Calculated properties

La2PTe (R-3m, rhombohedral) | r2SCAN+rVV10 | nearest neighbours (La–P) 2.99 Å | nearest neighbours (La–Te) 3.28 Å
SrCaZr8(PO4)12 (P-1) | r²SCAN | quadrupole coupling size (Ca) 4.53 MHz | highest NQR line (Ca) 0.970 MHz
Mn2Ni9Ge (P4/mmm, tetragonal) | r²SCAN | site moments (Mn) 3.55 μB
ScZn3 (Pnma, orthorhombic) | r²SCAN | field gradient Vzz (Sc) 1.23 ×10²¹ V/m² | field gradient's asymmetry (Sc) 0.23 | quadrupole coupling size (Sc) 6.53 MHz | highest NQR line (Sc) 1.39 MHz
C14H19BF2O3 (P-1, triclinic) | r2SCAN+rVV10 | electrons per atom (filled shells, C 2p) 2.9 | band centre from the valence band top (filled shells, C 2p) -4.58 eV | electrons per atom (filled shells, H 1s) 0.7 | band centre from the valence band top (filled shells, H 1s) -4.79 eV | electrons per atom (filled shells, B 2p) 0.9 | band centre from the valence band top (filled shells, B 2p) -7.46 eV
Na2LiBr3 (C2/m) | r2SCAN+rVV10 shifted to the HSE06 gap | onset of direct absorption at 1 per μm 5.68 eV | calculated onset above band gap 0.01 eV | onset of direct absorption at 10 per μm 6.38 eV | direct absorption at 589 nm 0.00 per μm | efficiency of an ideal solar cell 0.5 μm thick by direct absorption 0.0 %
BaB2C2 (P4/mbm) | r²SCAN | plasma frequency 0.56 eV | rms Fermi velocity 2.03 ×10⁵ m/s | resistivity times mean free path 334 ×10⁻¹⁶ Ω m² | lowest plasma frequency 0.52 eV | highest plasma frequency 0.58 eV | resistivity times mean free path along best axis 319 ×10⁻¹⁶ Ω m²
BaFe(SeO4)2 (P-1, triclinic) | r2SCAN+U | net magnetic moment 0.3 μB/atom
Fr2RbTaTe4 (I-42m, tetragonal) | r2SCAN+rVV10 | nearest neighbours (Ta–Te) 2.62 Å | nearest neighbours (Rb–Te) 3.55 Å | nearest neighbours (Fr–Te) 3.78 Å
BaCo2V2O8 (R-3) | r2SCAN+U | elastic constant (C15) 4.7 GPa
Sc8C3NS4 (R-3m, rhombohedral) | r²SCAN | elastic constant (C11) 273 GPa | elastic constant (C12) 73.8 GPa | elastic constant (C13) 68.3 GPa | elastic constant (C33) 265 GPa | elastic constant (C44) 105 GPa | elastic constant (C14) -8.9 GPa
Ni6PdPt (P4/mmm, tetragonal) | r²SCAN | nearest neighbours (Ni–Ni) 2.56 Å | nearest neighbours (Ni–Pd) 2.56 Å | nearest neighbours (Ni–Pt) 2.56 Å
Fr5AmO6 (C2/m) | HSE | calculated band gap 1.8 eV
BaBi3Sb (P-1, triclinic) | r2SCAN+rVV10 | mean Bader basin volume (Ba) 29.3 Å³ | mean Bader basin volume (Bi) 35.7 Å³ | mean Bader basin volume (Sb) 38.4 Å³
Na3Mn2SbS6 (C2/m, monoclinic) | r²SCAN | distance to the next valence band of its spin 0.09 eV
Rb2SrUSe4 (P2/m, monoclinic) | r2SCAN+rVV10 | volume 33 Å³/atom